- MoTeSe [R3m, rhombohedral], +3% biaxial strain parallel to (0001), zero out-of-plane strain: optB88-vdW computed band-gap energy 0.37 eV
- Zn2PbN2 [P-3m1, trigonal]: HSE06+D3(BJ) computed band-gap energy 0.19 eV
- Ge2C [P3m1, trigonal], 6 GPa: DFT-PBEsol volume 14.2 A^3/atom
- Ru2CeSi2 [I4/mmm, tetragonal]: DFT-r2SCAN (remark: without LO-TO splitting) highest phonon wavenumber at q = 0 (without LO–TO splitting) 393 cm^-1
- PdSeS [Pca21, orthorhombic], +0.75% (001) biaxial strain: rVV10 (remark: without LO-TO splitting) highest phonon wavenumber at q = 0 (without LO–TO splitting) 344 cm^-1
- CdZnLi2P2 [P-4m2, tetragonal]: CHGNet 0.3.0 (machine-learned potential) lowest optical phonon frequency at Γ (imaginary shown as negative) 56.52 cm^-1
- GeSi3 [P3m1, trigonal]: CHGNet 0.3.0 (machine-learned potential) volume 21.2 A^3/atom
- Hf2BaSrO6 [P4/mmm, tetragonal]: SevenNet-0+D3(BJ) (machine-learned potential) lowest optical phonon frequency at Γ (imaginary shown as negative) 43.56 cm^-1